Q: What does r²SCAN give for orthorhombic PtLa (space group #62) (remark: another defect is cheaper)?
A: The minimum swap energy ΔE_swap over pairs of unlike atoms is 5.27 eV.

Task: estimate the r²SCAN result for the trigonal Sn4HfMg3I18(10-11) surface (space group #143).
Answer: surface energy σ 0.09 J m⁻²

Q: What does r2SCAN+rVV10 give for the monoclinic Ge2NbOF7(10-3) surface (space group #7)?
A: The surface energy σ is 0.26 J m⁻².

Q: What does PBE0 give for LiBa7Ca8(O2)16 (space group P1)?
A: The decomposition energy ΔEd (compound minus competing phases) is 65 meV/atom.

Q: What does r2SCAN+rVV10 give for Al7Cr3Te14 (space group P3) (remark: the magnetic order is undecided)?
A: The magnetization M is 0.46 μB per atom.

Q: What does HSE give for tetragonal HfTe4 (space group #124)?
A: The calculated band-gap energy is 0.00 eV.

Task: estimate the r²SCAN result for Cs2NaLuH6 (space group Fm-3m).
Answer: atomic volume 19.1 Å^3/atom

Task: estimate the r²SCAN result for orthorhombic PdBiO4 (space group #65).
Answer: magnetization M 0.00 μB per atom